First-principles data

HSE03 gives tetragonal Hf4TiTaSi4 (P4/m) a theoretical E_g of 0.00 eV. HSEsol gives MgRuAs (P4/nmm) a theoretical E_g of 0.00 eV. HISS gives In4P3As (P3m1) a theoretical E_g of 1.41 eV. HISS predicts that tetragonal In3CuP2Te2 (P-4m2) has a theoretical E_g of 1.24 eV. DFT-HSE06 gives cubic ScLiC (F-43m) a theoretical E_g of 1.73 eV. DFT-HSE06 predicts that tetragonal PbBaCl4 (P4/mmm) has a theoretical E_g of 4.28 eV. mBJ gives tetragonal Al2GeS (I-42d) a theoretical E_g of 1.80 eV. r2SCAN+SOC gives monoclinic ordered Ba0.5Sr0.5Pb2Te3 (C2/m) a theoretical E_g of 0.76 eV. DFT-HSE06 gives hexagonal ordered RbZnAs0.5Sb0.5 (P-6m2) (same cell size and shape as K2Zn2AsSb) a theoretical E_g of 0.47 eV. WC predicts that cubic V2BaKO6 (Fm-3m) has a theoretical E_g of 0.00 eV. MGGAC gives InGa2AlN2Sb2 (Pm) a theoretical E_g of 0.00 eV. DFT-HSE06 predicts that tetragonal PdRhTi4 (P4/mmm) has a theoretical E_g of 0.00 eV. DFT-r2SCAN predicts that triclinic ordered ZnSi0.75Ge0.25N2 (P1) (at 6 GPa) has a theoretical E_g of 3.76 eV. TASK gives tetragonal Al3P2As (P-4m2) (at 4 GPa) a theoretical E_g of 2.21 eV. DFT-HSE06 predicts that triclinic VCsOBrCl3 (P1) ((100)-plane biaxial strain: +2%) has a theoretical E_g of 2.25 eV. QSGW gives trigonal zinc(II) oxide (P3m1) ((0001)-plane biaxial strain: +2.4%) a theoretical E_g of 3.71 eV. In experiments on unstrained ZnO (hexagonal), the band gap is 3.3 eV (4 K, direct).